- Cs2RbVO4 [P21/m]: r2SCAN d$_{NN}$(V–O) 1.71 Å, d$_{NN}$(Rb–O) 2.72 Å, d$_{NN}$(Cs–O) 2.96 Å
- Mn(PO4)F [P-1]: r2SCAN+U d$_{NN}$(P–O) 1.53 Å, d$_{NN}$(Mn–O) 1.85 Å, d$_{NN}$(Mn–F) 1.88 Å
- AuSe$_{2}$ [P2$_{1}$/m, monoclinic]: r2SCAN NN Se–Se separation 2.43 Å, d$_{NN}$(Au–Se) 2.48 Å
- CrPu(BO$_{3}$)$_{2}$ [R-3, rhombohedral]: r2SCAN+U d$_{NN}$(B–O) 1.38 Å, d$_{NN}$(Cr–O) 2.00 Å, d$_{NN}$(Pu–O) 2.40 Å
- BaMgZnO$_{3}$ [Cmcm, orthorhombic]: r2SCAN d$_{NN}$(Zn–O) 1.97 Å, d$_{NN}$(Mg–O) 1.98 Å, d$_{NN}$(Ba–O) 2.78 Å
- Y$_{3}$Ni$_{2}$Ga$_{9}$ [Immm, orthorhombic]: r2SCAN d$_{NN}$(Ni–Ga) 2.42 Å, NN Ga–Ga separation 2.56 Å, d$_{NN}$(Y–Ga) 3.00 Å
- Ti4Ta2Al3C3 [C2/c]: r2SCAN d$_{NN}$(Ti–C) 2.11 Å, d$_{NN}$(Ta–C) 2.13 Å, d$_{NN}$(Ti–Al) 2.85 Å
- ScCu2In [P63/mmc]: r2SCAN NN Cu–Cu separation 2.50 Å, d$_{NN}$(Cu–In) 2.65 Å, d$_{NN}$(Sc–Cu) 2.76 Å
- DyCd$_{2}$SbO$_{6}$ [R3, rhombohedral]: r2SCAN d$_{NN}$(Sb–O) 1.99 Å, d$_{NN}$(Cd–O) 2.21 Å, d$_{NN}$(Dy–O) 2.21 Å
- Mg$_{14}$MnCu [P-6m2, hexagonal]: r2SCAN d$_{NN}$(Mg–Cu) 3.00 Å, NN Mg–Mg separation 3.01 Å, d$_{NN}$(Mg–Mn) 3.07 Å
- LaOsRhB$_{2}$ [F222, orthorhombic]: r2SCAN d$_{NN}$(Os–B) 2.07 Å, d$_{NN}$(Rh–B) 2.14 Å, d$_{NN}$(La–B) 2.91 Å, d$_{NN}$(La–Rh) 3.06 Å
- Bi$_{3}$SbSe$_{3}$ [P2$_{1}$/m, monoclinic]: r2SCAN+rVV10 d$_{NN}$(Bi–Se) 2.73 Å, d$_{NN}$(Bi–Sb) 3.00 Å
- TaVSi4 [P2]: r2SCAN NN Si–Si separation 2.45 Å, d$_{NN}$(V–Si) 2.49 Å, d$_{NN}$(Ta–Si) 2.57 Å
- SrPt2P3 [P21/c]: r2SCAN NN P–P separation 2.21 Å, d$_{NN}$(Pt–P) 2.31 Å, d$_{NN}$(Sr–P) 2.99 Å
- ScNb$_{3}$Ru$_{4}$ [Pmmm, orthorhombic]: r2SCAN d$_{NN}$(Nb–Ru) 2.70 Å, d$_{NN}$(Sc–Ru) 2.75 Å
- RbNaFeBr$_{4}$ [P2$_{1}$, monoclinic]: r2SCAN+U+rVV10 d$_{NN}$(Fe–Br) 2.44 Å, d$_{NN}$(Na–Br) 2.95 Å, d$_{NN}$(Rb–Br) 3.37 Å
- Cu$_{2}$NiSi [I-4m2, tetragonal]: r2SCAN NN Cu–Cu separation 2.49 Å, d$_{NN}$(Cu–Ni) 2.49 Å, d$_{NN}$(Cu–Si) 2.49 Å
- AgGa$_{3}$Al$_{6}$ [Cmc2$_{1}$, orthorhombic]: r2SCAN d$_{NN}$(Ag–Al) 2.62 Å, d$_{NN}$(Ga–Al) 2.64 Å, NN Al–Al separation 2.72 Å
- La$_{4}$BiAsSe$_{2}$ [P2/m, monoclinic]: r2SCAN+rVV10 d$_{NN}$(La–Se) 3.05 Å, d$_{NN}$(La–As) 3.08 Å, d$_{NN}$(La–Bi) 3.19 Å
- Mg$_{2}$Ni$_{3}$Sn$_{2}$ [R3m, rhombohedral]: r2SCAN d$_{NN}$(Ni–Sn) 2.57 Å, d$_{NN}$(Mg–Ni) 2.58 Å
- Y3Co2In3 [Amm2]: r2SCAN d$_{NN}$(Co–In) 2.77 Å, d$_{NN}$(Y–Co) 2.89 Å
- Cs$_{2}$RbFe(CN)$_{6}$ [P2$_{1}$/c, monoclinic]: r2SCAN d$_{NN}$(C–N) 1.17 Å, d$_{NN}$(Fe–C) 1.91 Å, d$_{NN}$(Rb–N) 2.95 Å, d$_{NN}$(Cs–N) 3.22 Å
- Sr$_{3}$In$_{2}$ [C2/c, monoclinic]: r2SCAN NN In–In separation 2.92 Å, d$_{NN}$(Sr–In) 3.41 Å
- ZrTaCo$_{2}$ [Amm2, orthorhombic]: r2SCAN d$_{NN}$(Ta–Co) 2.58 Å, d$_{NN}$(Zr–Co) 2.59 Å
- MnTi$_{4}$S$_{8}$ [C2/m, monoclinic]: r2SCAN d$_{NN}$(Ti–S) 2.40 Å, d$_{NN}$(Mn–S) 2.51 Å
- NiGaAl$_{4}$ [I4$_{1}$/amd, tetragonal]: r2SCAN d$_{NN}$(Ni–Al) 2.44 Å, d$_{NN}$(Ga–Al) 2.60 Å
- CsBaLaCl$_{6}$ [P-31c, trigonal]: r2SCAN+rVV10 d$_{NN}$(La–Cl) 2.79 Å, d$_{NN}$(Ba–Cl) 3.06 Å, d$_{NN}$(Cs–Cl) 3.43 Å
- Sr$_{3}$ThS$_{7}$ [Imm2, orthorhombic]: r2SCAN+rVV10 NN S–S separation 2.09 Å, d$_{NN}$(Th–S) 2.79 Å, d$_{NN}$(Sr–S) 3.01 Å
- Mg$_{14}$ZnCrO$_{16}$ [Pmmm, orthorhombic]: r2SCAN+U d$_{NN}$(Mg–O) 2.01 Å, d$_{NN}$(Cr–O) 2.08 Å, d$_{NN}$(Zn–O) 2.09 Å
- NaBiCuBr$_{5}$ [C2/c, monoclinic]: r2SCAN+rVV10 d$_{NN}$(Cu–Br) 2.41 Å, d$_{NN}$(Bi–Br) 2.86 Å, d$_{NN}$(Na–Br) 2.92 Å
- CuAuGa [I4mm, tetragonal]: r2SCAN d$_{NN}$(Au–Ga) 2.64 Å, d$_{NN}$(Cu–Ga) 2.69 Å
- Mg8Cu2In [C2/m]: r2SCAN d$_{NN}$(Mg–Cu) 2.58 Å, d$_{NN}$(Mg–In) 3.00 Å